splitting of CHCHCH* into C2H2* + CH* on the mixed cobalt/silicon-terminated CoSi2(110) surface was studied in RPBE//rev-vdW-DF2 (remark: the barrier may be too low, as DFT didn't follow the whole path; a much lower path may exist), where its activation barrier from the adsorbed reactant equals 2.24 eV.

Within rev-vdW-DF2, CH3C(CH)CH3(a) → CH3C(C)CH3(a) + H(a) on RuAl(110)-Al/Ru (remark: this method missed its lab check) is found to have an activation barrier from the adsorbed reactant of 0.26 eV.

the reaction MoO2Br2* → MoOBr2* + O* on Mo(321) precovered with 7.2 CH3 per nm² (1.11 nm² cell) was studied in RPBE//rev-vdW-DF2 (remark: the layer rearranges into a higher form than its reference, and a lower one may exist; the barrier may be too high, as the path starts above the reactants' lowest state; the search may have missed a lower arrangement of the layer), where its activation barrier from the adsorbed reactant equals 1.10 eV.

Within r²SCAN+rVV10//rev-vdW-DF2, the elementary step CH3CH2I* → CH3CHI* + H* on CO-covered Rh(111) with 9.9 preadsorbed CO per nm² (simulation cell of 1.01 nm² in the surface plane) (remark: the same calculation in rev-vdW-DF2 missed its lab check on clean surfaces' barriers; the slab's lower magnetic state isn't used) is found to have an activation barrier from the adsorbed reactant of 1.20 eV and an energy of the transition state relative to the gas-phase reactant of 0.02 eV.

Within optB88-vdW//rev-vdW-DF2, the reaction Hf(NH2)F2* → Hf(NH)F2* + H* on Hf/N-terminated HfN(100) (remark: the same calculation in rev-vdW-DF2 missed its lab check; the barrier may be too low, as DFT didn't follow the whole path) is found to have an activation barrier from the adsorbed reactant of 0.83 eV.

Within RPBE//rev-vdW-DF2, the bond scission of adsorbed SiHBr2 that gives SiBr2* and H* on tungsten (110) (remark: a reactant or product has no intact minimum; further bonds break past the saddle) is found to have an activation barrier from the adsorbed reactant of 0.12 eV.

Within r²SCAN+rVV10//rev-vdW-DF2, the reaction Ti(N(CH3)2)2Cl2* → Ti(N(CH3)2)Cl2* + N(CH3)2* on Al-terminated Al3Ti(110) precovered with 5.0 C2H5 per nm² (simulation cell of 1.4 nm² in the surface plane) (remark: the same calculation in rev-vdW-DF2 missed its lab check on clean surfaces' barriers; the barrier may be too high, as the path starts above the reactants' lowest state; the saddle has no imaginary mode on a rigid slab; the program warned about an electronic state; the layer rearranges into a higher form than its reference, and a lower one may exist) is found to have an activation barrier from the adsorbed reactant of 2.19 eV and an energy of the transition state relative to the gas-phase reactant of 1.64 eV.

the elementary step HI_ad → H_ad + I_ad on the Ru(0001) surface in the presence of 2.0 coadsorbed CH2CHCHCH2 per nm² (simulation cell of 1.02 nm² in the surface plane) was studied in rev-vdW-DF2 (remark: this method missed its lab check on clean surfaces' barriers), where its activation barrier from the adsorbed reactant equals 0.13 eV and its reverse activation barrier from the separately adsorbed products equals 2.53 eV.